Calculated properties

DFT-r2SCAN predicts that ZnYAl4 (space group P-3m1) (with the lattice vectors of MgYAl4) has a mean distance to the nearest neighbour of 2.831 Å and a mean distance from the Zn site to its 16 nearest neighbours of 3.206 Å.
DFT (LDA) gives Ag2CuGaF6 (space group C2/m) (remark: doubtful) a hole mass (harmonic mean over directions) of 2.749 m_e.
rVV10 predicts that Bi2OS2 (space group P4/nmm) (-1.5% biaxial strain parallel to (110)) has an energy relative to the unstrained cell of 4.864 meV/atom and a mean in-plane stress, positive in tension of -2.368 GPa.
PBEsol+D3 gives elemental fluorine (space group R-3m) (under 3 GPa) a volume of 11.8 Å³ per atom.